First-principles data

crystal	symmetry	method	result
Mo4SiC2P	P-6m2	HSE06	calculated band gap 0.00 eV
orthorhombic HfTa3Si2	#42	PBEsol	formation energy -0.64 eV per atom